A pair made of scandium substituting for gallium and silicon substituting for gallium in wurtzite GaN in P6<sub>3</sub>mc, hexagonal (charge +1, C1 symmetry, local vibrational mode: the 3rd highest of 7, mainly a stretch of N-Si) was studied in PBEsol at r2SCAN's lattice (remark: may lie within the host's longitudinal optical band), where its harmonic vibrational frequency equals 751 1/cm.
The etch step (*Ge)3GeCl + Cl(g) → (*Ge)2GeCl2 + *Ge• (Cl• breaking the Ge-Ge back bond) on Ge(111) capped by a monolayer of Cl, one on each topmost Ge (1.25 nm² cell) was studied in rev-vdW-DF2//r2SCAN+rVV10 (remark: r2SCAN+rVV10 missed its lab check on barriers; a barrierless path may exist; a lower path may exist; its electronic state is in doubt; semilocal DFT tends to lower or remove radicals' barriers; the saddle may be that of another motion; without the halogen atom's spin-orbit coupling), where its ΔE<sub>TS</sub> (relative to the separated reactants) equals -0.37 eV.
An ordered monolayer of the carboxylic acid C12H22O2 (R-COOH → RCOO* + H*, R = undec-10-enyl, H* on a surface anion) on clean AlN(10-10) surface (4.32 molecules per nm², 2 per cell) was studied in r2SCAN+rVV10 on rev-vdW-DF2 geometries (remark: this kind of calculation missed its lab check; such changes were mostly too negative), where its Φ<sub>coated</sub> − Φ<sub>uncoated</sub> (step in E<sub>vac</sub> at zero band bending) equals -0.69 eV.
Interstitial Ag in ZnTe in F-43m was studied in DD-RSH-CAM (remark: a lower state may be missing; this method missed its lab check), where its highest thermodynamically stable charge state equals 1 e.
A pair made of a substitutional gallium atom and a substitutional zinc atom in c-Si (net spin 1 μB at charge 0 and 0 μB at charge -1) was studied in HISS (remark: such values missed their lab check), where its vertical transition energy for radiative electron capture, initial charge state 0 equals 0.93 eV, its vertical photoionization energy for electron emission from charge state -1 equals 1.21 eV, its vertical luminescence energy for valence-band hole capture, initial defect charge -1 equals 0.21 eV and its vertical photoionization energy for hole emission from charge state 0 equals 0.49 eV.
S trapped at a vacancy in Co in P63/mmc (ferromagnetic, S next to 12 Co, including the vacancy's formation, S taken from S2 gas) was studied in RPBE (remark: not checked against measurements), where its energy of solution ΔE<sub>sol</sub> (ZPE not included) equals 0.34 eV and its E<sub>sol</sub> (with ZPE) equals 0.33 eV.
an SnS-type monolayer of PbGeS<sub>2</sub> (Ge and S above, Pb and S below) (uniform polarization reversal at fixed lattice) was studied in r²SCAN (remark: not checked against measurements), where its energy barrier for polarization reversal equals 263.37 meV per 4-atom cell.
Within r2SCAN+rVV10, initially bare monoclinic ZrO2(-111), after adsorbing 10.5 HBr per nm² (1.33 nm² cell) (remark: a rebuilt layer, which a real surface needn't reach) is found to have a vacuum level offset between the modified and unmodified surfaces (modified minus unmodified), referenced to the bulk-like region of the slab of 0.70 eV.
Within rev-vdW-DF2, the reaction SiCl4* → SiCl3* + Cl* on Si-terminated MnP-type RhSi(011) (axes b < a < c) precovered with 3.8 CH2CHCH2 per nm² (1.58 nm² cell) (remark: this method missed its lab check on clean surfaces' barriers; the layer rearranges into a lower form than its reference; counts from the reactant's rearranged layer; the top may be too high, as its layer is in a higher form than the reactant's; the barrier may be too low, as DFT didn't follow the whole path) is found to have an activation energy from the adsorbed reactant of 2.02 eV.
the aqueous cleavage of the Si-H bond of Si-H on the dimer of a nine-atom cage cut from Si(100) and capped with H (a cluster model of silicon) by F⁻ with NH4⁺ (3 further explicit waters, etchant at 1 mol/L, its parts already together, associative path) was studied in LC-ωPBE-D3(BJ)/SMD//B3LYP-D4 (remark: this method missed its lab check; the change with temperature is unreliable), where its log10 of the per-bond transition state theory rate in s⁻¹ at 80 °C with 1 M preformed etchant complex equals -7.2.
Within PBEsol, a (111)-oriented CaTiO<sub>3</sub>/CaZrO<sub>3</sub> perovskite superlattice (2 and 2 cation planes in turn, stress-free) (remark: not checked against measurements) is found to have a relative energy ΔE referenced to 0.5 perovskite CaTiO<sub>3</sub> and 0.5 perovskite CaZrO<sub>3</sub> of 71.6 meV per formula unit.
Within LAK on r2SCAN geometries, an O atom (bonded to 3 Ga; 2.85 Å from the defect) at an O vacancy holding one H (charge +1; as H on metal; the missing O was bonded to 1 In and 3 Ga; nearest metals Ga at 1.9 Å, Ga at 2.1 Å, Ga at 2.5 Å, In at 2.5 Å and Ga at 3.2 Å) in a-InGaZnO (In:Ga:Zn = 1:4:1) (remark: such values missed their lab check; a learned potential made the glass) is found to have a ¹⁷O NMR quadrupolar coupling parameter C_Q of 4.35 MHz.
Within CCSD(T)//ωB97X-D3(BJ), the gas-phase dissociation MoCp(OMe) → MoCp + OCH3 (remark: not checked against measurements) is found to have a BDE(0 K) of 5.09 eV.
A gain peak (mostly the antisymmetric Si-O stretch of O bonded to two Si) in the infrared difference spectrum (after less before, reacting groups only, field normal to the surface, 20 cm-1 line width) of the step O-H* + SiH3(NiPr2) → O-SiH3* + HNiPr2 on SiO<sub>2</sub> (amorphous, surface OH: 4.1 nm⁻²) (1.5 nm² cell) was studied in r2SCAN+rVV10 (remark: such values missed their lab check in r2SCAN+rVV10; one small patch, and a learned potential made the glass; the product may have lower forms), where its harmonic frequency equals 1121 1/cm.
Within rev-vdW-DF2 with HSE06 band edges, boron substituting for oxygen in B-Nb<sub>2</sub>O<sub>5</sub> in C2/c, monoclinic (on the 8f site with 2 Nb neighbours at a mean 1.94 Å, with the pure elements as reservoirs) (remark: a lower state may be missing; an unsure finite-size correction; not checked against measurements) is found to have a formation energy (E<sub>F</sub> = E<sub>g</sub>/2) of -1.89 eV and an energetically most favorable charge state, Fermi level halfway between VBM and CBM of 5 e.
A pair made of a hydrogen interstitial defect and interstitial oxygen in A-type La<sub>2</sub>O<sub>3</sub> (charge -1, at a 6-fold site of O, C2h symmetry, local vibrational mode: the 4th highest of 5) was studied in r²SCAN (remark: the structure may be metastable in r2SCAN), where its fraction of the mode's kinetic energy on one O atom 1.17 Å from the defect H atom equals 0.50, its mode kinetic energy fraction on the defect O equals 0.49 and its angle between the c axis and the displacement of the defect O atom equals 77 deg.
Within rev-vdW-DF2, the reaction Ta(NH3)(Cp)* → Ta(NH3)* + (Cp)* on N-terminated ε-TaN(10-11) (remark: this method puts whole depositions too far uphill) is found to have an energy of reaction with all species adsorbed separately of 0.75 eV.
Within CCSD(T)//ωB97X-D3(BJ), the gas-phase ion-pair formation e⁻ + Ta(OMe)3 → Ta(OMe)2⁺ + OCH3⁻ + e⁻ (remark: not checked against measurements; a ground state's spin is unsure) is found to have a 0 K thermochemical threshold energy of 9.99 eV.
Within HSE06 on r2SCAN+rVV10 geometries, P21/c-phase ZrO<sub>2</sub> with 6.25% of the cation sites taken by Y and 3.12% of the anion sites taken by H (stress-free, one quasi-random Zr30Y2O62H2 cell) (remark: not checked against measurements) is found to have a HOMO energy relative to the polar Pca2_1 phase, anion-aligned of -0.03 eV and an E<sub>CBM</sub> − E<sub>CBM</sub>(polar Pca21 phase), aligned at the anions of -0.13 eV.
Within HSE06, near-interface nitrogen vacancy in a-Al<sub>2</sub>O<sub>3</sub>/a-Si<sub>3</sub>N<sub>4</sub> (3.1 Å into the amorphous Si3N4 from interface 2, at a site bonded to 3 Si) (remark: one site in one model) is found to have a net magnetic moment (spin only) in charge state +3 of 0.00 μB and a d(Si–Si), shortest across the vacancy in the +3 charge state of 3.05 angstrom.
Within transition-state theory with Eckart tunneling on PBE0-D3(BJ)//ωB97X-D3(BJ), the gas-phase insertion SiH3N(CH3)2 + GeH2 → CH3N(CH3)SiH2GeH3 (remark: the same calculation in ωB97M-V missed its lab check on rates; part of the path wasn't followed, so the barrier may be higher; overstated, as the saddle lies below the reactants; may be far slower at low pressure) is found to have a log10 k<sub>HPL</sub> at 100 °C (k in cm³/molecule/s) of -9.4, a log10 k<sub>HPL</sub> at 200 °C (k in cm³/molecule/s) of -9.4, a log10 k<sub>HPL</sub> at 300 °C (k in cm³/molecule/s) of -9.4 and a log10 k<sub>HPL</sub> at 400 °C (k in cm³/molecule/s) of -9.5.
the elementary step CH<sub>2</sub>OH* → HCHO* + H* at the Al/Ru-terminated (110) surface of RuAl was studied in harmonic transition-state theory on RPBE//rev-vdW-DF2, where its 200 °C forward rate constant, log10(k/s⁻¹) equals 8.6, its 300 °C forward rate constant, log10(k/s⁻¹) equals 9.5, its 400 °C forward rate constant, log10(k/s⁻¹) equals 10.1 and its log10 k<sub>b</sub> (s⁻¹ per site, unit coverages) at 300 °C equals 1.5.
A vacancy of S in zinc-blende ZnS in F-43m (net spin 1 μB at charge +1 and 0 μB at charge 0) was studied in HSE06 (remark: one charge is never the lowest (negative U)), where its mass-weighted displacement ΔQ between charge states +1 and 0 equals 9.62 amu^½ Å and its maximum atomic displacement between charge states +1 and 0 equals 0.63 angstrom.
P21/c HfO<sub>2</sub> with 3.12% of the cations replaced by Al and 3.12% by P (stress-free, one quasi-random Hf30AlPO64 cell) was studied in r2SCAN+rVV10, where its CN_eff(O) equals 3.2 and its average bond length l<sub>av</sub> of O equals 2.077 angstrom.
Within r²SCAN, an O atom (bonded to 3 In and 1 Ga; to 2 In and 1 Ga without the defect; 2.96 Å from the defect) at interstitial H (charge -1; as H on metal; nearest metals Ga at 1.8 Å, In at 1.9 Å, In at 3.0 Å, In at 3.6 Å and In at 3.7 Å) in amorphous In-Ga oxide (In:Ga = 1:1) (remark: such values missed their lab check; a learned potential made the glass; usually not the lowest form at this charge; includes a lasting rearrangement of the glass) is found to have a ¹⁷O NMR quadrupolar coupling parameter C_Q of 3.04 MHz and an electric field gradient asymmetry parameter of 0.48.
A titanium interstitial defect in Al<sub>8</sub>SbAs<sub>7</sub> in F-43m, cubic (an ordered alloy) was studied in DD-RSH-CAM (remark: a lower state may be missing; a further charge may be stable; this method missed its lab check), where its highest thermodynamically stable charge state equals 2 e and its lowest stable net charge equals 0.00 e.
Within LAK ΔSCF on r2SCAN geometries, a Zn atom (neighbours O at 1.91, 1.93 and 1.98 Å; H at 1.80 Å; nearest metal Zn at 2.75 Å; 1.8 Å from the defect) at an O vacancy holding two H (charge +2; as one H on metal and a hydroxyl; the missing O was bonded to 4 Zn; nearest metals Zn at 1.7 Å, Zn at 2.0 Å, Zn at 2.2 Å, Zn at 2.6 Å and In at 3.1 Å) in amorphous In-Zn oxide (In:Zn = 1:5) (remark: not checked against measurements; a learned potential made the glass; includes a lasting rearrangement of the glass; without the cell's charged background, about 0.2 eV higher per unit of positive charge) is found to have a Zn 2p chemical shift in binding energy, referenced to the average of all Zn sites in the defect-free film of 0.26 eV.
One Ar atom in amorphous La2Si2O7 (at one cell's bottleneck, in a ring of 2 La, 4 Si and 6 O atoms, centred 1.58 Å from the nearest atom of the undisturbed glass, closest contact Ar to Si 2.64 Å, at the transition state) was studied in r2SCAN+rVV10 (remark: a learned potential made the glass; bonds of the glass change; one of the path's saddles is unconfirmed, so the barrier may be too low), where its Ar Bader charge equals -0.04 e, its maximum atomic displacement of the glass equals 1.49 angstrom and its glass strain energy equals 1.88 eV.
A hydroxyl's O at interstitial H (charge -1; with two electrons trapped on metals) in amorphous In-Ga-Zn oxide (In:Ga:Zn = 10:1:1) was studied in HSE06 ΔSCF on r2SCAN geometries (remark: a learned potential made the glass; most sites may ionize in a larger cell; some sites aren't minima in HSE06; most sites include a lasting rearrangement of the glass; most sites are probably less stable than at charge +1), where its site-to-site variation (1σ) in the O 1s core-level shift across 30 sites equals 0.47 eV.
Within r2SCAN+rVV10, the band of the C-H stretch of CH3 bonded to N (the higher in wavenumber of 2 such; 2 modes per cell) at the reacting site before the step NMe2* → NMe* + CH3* (earlier: NMe2 is adsorbed alone) on bare Mo(110) (1.1 nm² cell) (remark: such values missed their lab check in r2SCAN+rVV10) is found to have a harmonic freq. (intensity-weighted avg.) of 2980 1/cm, a ν<sub>anh</sub> (Morse estimate) of 2827 1/cm and a harmonic frequency ω of the deuterated analog (D for H) of 2186 1/cm.
Within r²SCAN, an In atom (neighbours O at 2.08, 2.08, 2.14, 2.18 and 2.29 Å; nearest metal In at 3.11 Å; 3.27 Å from the defect) at an O vacancy with one H 3.2 Å away (charge 0; as H on metal; the missing O was bonded to 4 In; the metals nearest to the vacant site are In at 1.9 Å, In at 2.0 Å, In at 2.4 Å, In at 3.8 Å and In at 3.8 Å) in non-crystalline In-Ga oxide of metal composition In:Ga = 3:1 (remark: not checked against measurements; a learned potential made the glass; it may ionize in a larger cell; this method's Ga and In couplings were 30 to 70% too small in two measured radicals; the isotropic part lacks core polarization; this form is never the stable one in HSE06) is found to have an isotropic part of the ¹¹⁵In hyperfine tensor of 178 MHz, a principal value of A(¹¹⁵In) with the smallest magnitude of 174 MHz, a ¹¹⁵In hyperfine interaction along the principal axis of second-strongest coupling of 175 MHz and a ¹¹⁵In HFCC (largest-magnitude principal component) of 187 MHz.
A pair made of hafnium substituting for aluminum and silicon substituting for aluminum in alpha-Al<sub>2</sub>O<sub>3</sub> (charge +1, spin 1/2, about C3 symmetry, nucleus: Hf with 6 O at 2.04 to 2.07 Å, part of the defect, 2.7 Å from the atom with the most spin) was studied in HSE06 (remark: this charge is never the stable one; the isotropic part lacks core polarization), where its smallest-magnitude principal value of the ¹⁷⁷Hf hyperfine tensor equals -3.87 MHz, its intermediate-magnitude principal value of the ¹⁷⁷Hf hyperfine tensor equals -3.87 MHz and its ¹⁷⁷Hf HFC principal value A<sub>ii</sub> (greatest in magnitude) equals 8.64 MHz.